alpha-Cu3V2O8 (P-1), Fe substituting for V, 1 in 4 | GGA-PBEsol (remark: doubtful: the cell isn't fully relaxed) | density of states within about 0.4 eV of the Fermi level: 0.403 states/eV per atom | spin polarisation near the Fermi level: 5.67 % | net spin moment of the cell: 0.955 μB | largest spin moment on one atom: 0.830 μB
tetragonal La2Ag3InAl4 (No. 115) | r2SCAN+SOC | density of states within about 0.4 eV of the Fermi level: 0.429 states/eV per atom
tetragonal ordered Mg1.5Zn0.5In (No. 123), neutral Mg-on-In antisite (MgIn), supercell of 24 atoms | r²SCAN | density of states within about 0.4 eV of the Fermi level: 0.364 states/eV per atom
orthorhombic ordered Sn0.375Ge0.625 (No. 25), neutral Sn vacancy (VSn) (site 2 of 3), supercell of 32 atoms | rVV10 | density of states within about 0.4 eV of the Fermi level: 0.235 states/eV per atom
rhombohedral Ta2Ti3C5 (No. 166), neutral Ti vacancy (VTi) (site 2 of 2), supercell of 40 atoms | DFT-LDA | density of states within about 0.4 eV of the Fermi level: 0.274 states/eV per atom
L10 CoPt (No. 123), Mn-on-Co substitution (MnCo), 25% Mn substitution | optB88-vdW | density of states within about 0.4 eV of the Fermi level: 1.157 states/eV per atom | spin polarisation near the Fermi level: -35.22 % | net spin moment of the cell: 10.25 μB | largest spin moment on one atom: 3.390 μB
CoIrSb2O8 (P-1) | DFT-LDA | density of states within about 0.4 eV of the Fermi level: 0.502 states/eV per atom
B2 CoSi, Mo-on-Co substitution (MoCo), substituted fraction x = 1/16 | BEEF-vdW | density of states within about 0.4 eV of the Fermi level: 0.587 states/eV per atom | spin polarisation near the Fermi level: -35.70 % | net spin moment of the cell: 8.58 μB | largest spin moment on one atom: 0.789 μB
monoclinic Mo2TaNbAs6 (No. 8) | GGA-PBEsol | density of states within about 0.4 eV of the Fermi level: 0.454 states/eV per atom | energy of mixing from MoNbAs3 and MoTaAs3 in the C2/m structure: -0.018 meV/atom
trigonal Pt4S6SeTe (No. 156) | HSE06+D3(BJ) | density of states within about 0.4 eV of the Fermi level: 0.085 states/eV per atom
rhombohedral PtTe (No. 166), W-on-Pt substitution (WPt), substituted fraction x = 1/14 | optB88-vdW | density of states within about 0.4 eV of the Fermi level: 0.467 states/eV per atom
hexagonal HfZr5N6 (No. 187), Mo-on-Zr substitution (MoZr) (site 1 of 3), substituted fraction x = 1/20 | GGA-PBEsol | density of states within about 0.4 eV of the Fermi level: 0.272 states/eV per atom
SrAuP (Pmmm), neutral P vacancy, 24-atom cell | r²SCAN | density of states within about 0.4 eV of the Fermi level: 0.215 states/eV per atom
tetragonal Mg5PdAl (No. 123), neutral Al vacancy (VAl), supercell of 56 atoms | optB88-vdW | density of states within about 0.4 eV of the Fermi level: 0.339 states/eV per atom
orthorhombic Au3Sb2 (No. 72) | r²SCAN | density of states within about 0.4 eV of the Fermi level: 0.401 states/eV per atom
rhombohedral Sc2BiTe (No. 160), neutral Bi-on-Sc antisite (BiSc) (site 2 of 2), supercell of 28 atoms | HSE03 | density of states within about 0.4 eV of the Fermi level: 0.524 states/eV per atom
D022 VAl3 (No. 139), Sb-on-Al substitution (Sb_Al) (site 2 of 2), substituted fraction x = 1/27 | AM05 (remark: doubtful: the average over energy may be far from the value at the Fermi level itself, and can even change the other way) | density of states within about 0.4 eV of the Fermi level: 0.474 states/eV per atom
monoclinic CrPt4 (No. 12) | r²SCAN | density of states within about 0.4 eV of the Fermi level: 1.117 states/eV per atom | largest spin moment on one atom: 3.159 μB
NbWSnS6, P-on-S substitution (PS) (next to 2 Nb and 1 W) in a sheet, substituted fraction x = 1/30 | HSE | density of states within about 0.4 eV of the Fermi level: 0.209 states/eV per atom
Hf3Zr2V3N8 (R3m) | GAM (remark: doubtful: the cell's symmetry or starting geometry may have kept it from a lower structure) | density of states within about 0.4 eV of the Fermi level: 0.564 states/eV per atom
Hf3Ta2NbC6 (P-1) | HISS | density of states within about 0.4 eV of the Fermi level: 0.213 states/eV per atom
Ta5Ti3C8 (R3m), Nb substituting for Ta (site 3 of 5), 6.67% Nb | N12 | density of states within about 0.4 eV of the Fermi level: 0.300 states/eV per atom
trigonal Ni2AgAl3 (No. 156), Co-on-Ni substitution (CoNi) (6-fold site), substituted fraction x = 1/8 | GGA-PBEsol | density of states within about 0.4 eV of the Fermi level: 0.535 states/eV per atom
trigonal NbS (No. 164) | GGA-PBEsol | density of states within about 0.4 eV of the Fermi level: 0.607 states/eV per atom